Calculated properties

Compound & Case & Functional & Remark & Barrier along the proposed path, relative to the adsorbed reactant [eV] \\
\hline
SiClOCH(CH$_3$)$_2$* → SiOCH(CH$_3$)$_2$* + Cl* on Si/Ti-terminated Ti$_5$Si$_3$(0001) & - & RPBE//rev-vdW-DF2 & the program warned about an electronic state; the barrier may be far too high, as the top wasn't joined to the reactant; no saddle, as the path falls straight to the products & 0.80 \\
Hf(NH$_3$)Cl$_4$* dissociation into HfCl$_4$* and NH$_3$* on the Hf/N-terminated HfN(100) surface & - & optB88-vdW//rev-vdW-DF2 & the same calculation in rev-vdW-DF2 missed its lab check; no saddle was found on the path & 1.19 \\
the reaction RuF5* → RuF4* + F* on Ru/Si-terminated CsCl-type RuSi(110) precovered with 10.3 H per nm² & 0.97 nm² cell & r²SCAN+rVV10//rev-vdW-DF2 & the same calculation in rev-vdW-DF2 missed its lab check on clean surfaces' barriers; the layer rearranges into a higher form than its reference, and a lower one may exist; it may split as it lands; the barrier may be far too high, as the path may not begin at the reactant's lowest pose; the barrier may be far too high, as the top wasn't joined to the reactant; no saddle, as the path falls straight to the products & 0.46 \\
Al(CH$_3$)$_2$Cl* → Al(CH$_3$)Cl* + CH$_3$* on Ta-precovered, Al-terminated Al$_3$Ta(110) (17.9 Ta/nm²) & surface cell area 1.4 nm² & optB88-vdW//rev-vdW-DF2 & the same calculation in rev-vdW-DF2 missed its lab check on clean surfaces' barriers; a bond is so stretched that an adsorbate may be little more than its pieces; an adsorbed state may be short-lived; it may split as it lands; no saddle, as the path falls straight to the products; further bonds break past the saddle & 0.05 \\